{"compound": "intermetallic MoPt5", "space_group": "P4/mmm, tetragonal", "method": "PET-OMat-S (machine-learned potential)", "bulk modulus K [GPa]": 242}
{"compound": "intermetallic Sc4PtAg2Ga", "space_group": "R-3m, rhombohedral", "method": "DFT-PBEsol", "bulk modulus K [GPa]": 104}
{"compound": "β-cristobalite-type GeO2", "space_group": "I-42d, tetragonal", "experiment": "GeO2 (rutile, P42/mnm): bulk modulus 265 GPa (single crystal, isothermal, K' assumed 4, diamond anvil cell XRD)", "method": "DFT (LDA)", "bulk modulus K [GPa]": 26}
{"compound": "LiAgAl2Se4 (lithium silver aluminum selenide)", "space_group": "I-42m, tetragonal", "method": "PET-MAD-S 1.6 (machine-learned potential)", "bulk modulus K [GPa]": 48}